Computed values

When In<sub>3</sub>VTi<sub>4</sub> (space group #139) (+2% uniaxial strain along [100]) is calculated with optB86b-vdW, the N(E) within ~0.2 eV of E<sub>F</sub> is 0.657 states/eV per atom. We ran LDA on TaRhCo2 (space group P4/mmm) (-3% biaxial strain in the (100) plane, other dimensions held) and found that its N(E) within ~0.2 eV of E<sub>F</sub> is 0.816 states/eV per atom and its average Fermi velocity is 3.255 10⁵ m/s.